ordered Hf0.5Zr0.5NF in No. 115, +3% uniaxial strain along [110], other dimensions held; PET-MAD-S 1.6 (machine-learned potential); strain energy: 13.95 meV per atom; uniaxial normal stress (compression negative): 12.81 GPa
ilmenite-type lithium niobate in No. 148, +2.4% biaxial strain in the (10-10) plane, other dimensions held; PBEsol (remark: doubtful); hole effective mass (harmonic mean over directions): 1.899 mₑ
4H-zinc sulfide, -4.5% biaxial strain in the (0001) plane; PBE; calculated band gap: 2.00 eV [expt.: unstrained ZnS (4H, P63mc): band gap 3.85 eV]
TaSi3C2Ge2 in Cm; LAK; average DOS within approximately ±0.2 eV of the Fermi level: 0.155 states/eV per atom